Calculated properties

Task: estimate the r2SCAN+U result for triclinic AgCoF6 (P-1).
Answer: magnetic moment 0.00 μB per atom